{"formula": "Si3N4 (trisilicon tetranitride)", "case": "recoil event initiated on the nitrogen sublattice, β-Si3N4 type, PKA site: off 3-fold axes, CN = 3 (Si), cell: 182 atoms, 0 K, PKA direction: [0.1 -0.05 -0.05 1], angle to a PKA→neighbor bond vector = 38°, impact parameter b = 1.1 Å for Si at 1.4 Å along the recoil direction", "xc": "r2SCAN molecular dynamics", "remark": "not checked against measurements", "threshold displacement energy (for any lasting damage) [eV]": 19.7, "threshold displacement energy (for a Frenkel pair, not necessarily of the struck atom) [eV]": 19.7}